First-principles data

When Ni1 Pd1 S2 [P-4m2] is calculated with r2SCAN, the sunlight absorbed by an opaque piece is 56 %, the daylight through a 10 nm film is 25 %, the width of hyperbolic range is 0.00 eV and the mean interband ε2 from 800 to 2500 nm is 6.7. When Bi2 Mg1 O9 Ra3 [P-3m1] is calculated with r2SCAN, the sunlight absorbed by an opaque piece is 84 %, the daylight through a 10 nm film is 82 %, the width of hyperbolic range is 0.00 eV and the mean interband ε2 from 800 to 2500 nm is 2.1. When As2 Hf1 Ti1 [R3m] is calculated with r2SCAN, the sunlight absorbed by an opaque piece is 47 %, the daylight through a 10 nm film is 27 %, the width of hyperbolic range is 0.00 eV and the mean interband ε2 from 800 to 2500 nm is 38. When As1 Au1 Cu2 S4 [I-42m] is calculated with r2SCAN, the sunlight absorbed by an opaque piece is 65 %, the daylight through a 10 nm film is 52 %, the width of hyperbolic range is 0.00 eV and the mean interband ε2 from 800 to 2500 nm is 11. When Sr2ZnSn3 [P63/mmc] is calculated with r2SCAN, the sunlight absorbed by an opaque piece is 50 %, the daylight through a 10 nm film is 17 %, the width of hyperbolic range is 0.00 eV and the mean interband ε2 from 800 to 2500 nm is 8.0. We ran r2SCAN on NbVAl6 [P4/mmm] and found that its sunlight absorbed by an opaque piece is 47 %, its daylight through a 10 nm film is 15 %, its width of hyperbolic range is 0.00 eV and its mean interband ε2 from 800 to 2500 nm is 15. We ran r2SCAN+U on Cr3 O8 Zn3 [R-3m] and found that its sunlight absorbed by an opaque piece is 85 %, its daylight through a 10 nm film is 92 %, its width of hyperbolic range is 0.05 eV and its mean interband ε2 from 800 to 2500 nm is 2.1. We ran r2SCAN on Cu2 S1 [Imm2] and found that its sunlight absorbed by an opaque piece is 68 %, its daylight through a 10 nm film is 53 %, its width of hyperbolic range is 0.00 eV and its mean interband ε2 from 800 to 2500 nm is 2.4. We ran r2SCAN on Ge2 Sn1 Sr5 [I4/mcm] and found that its sunlight absorbed by an opaque piece is 58 %, its daylight through a 10 nm film is 24 %, its width of hyperbolic range is 0.00 eV and its mean interband ε2 from 800 to 2500 nm is 6.8. We ran r2SCAN on NbCrMnAl [F-43m] and found that its sunlight absorbed by an opaque piece is 45 %, its daylight through a 10 nm film is 15 % and its mean interband ε2 from 800 to 2500 nm is 28. When Cu6 Fe1 O8 [Fm-3m] is calculated with r2SCAN+U, the sunlight absorbed by an opaque piece is 76 %, the daylight through a 10 nm film is 61 % and the mean interband ε2 from 800 to 2500 nm is 5.9. When Ge3 La5 P1 [P6_3/mcm] is calculated with r2SCAN, the sunlight absorbed by an opaque piece is 54 %, the daylight through a 10 nm film is 27 %, the width of hyperbolic range is 0.00 eV and the mean interband ε2 from 800 to 2500 nm is 22.